Simulation summary

tetragonal ordered Ge0.75Si0.25 (space group P-4m2, #115) (+1.5% [001] uniaxial strain) was studied in DFT-r2SCAN, where its strain energy equals 1.689 meV atom⁻¹ and its applied uniaxial stress (σ > 0 for tension) equals 1.783 GPa.

MgBe2F6 (space group P-31m) was studied in DFT-PBEsol, where its elastic constant C33 equals 190.9 GPa, its elastic constant C44 equals 66.99 GPa, its νH equals 0.275, its longitudinal wave velocity of the polycrystalline aggregate equals 7.864 km/s, its polycrystalline transverse sound velocity equals 4.378 km/s and its θD from the mean sound velocity equals 710.2 K.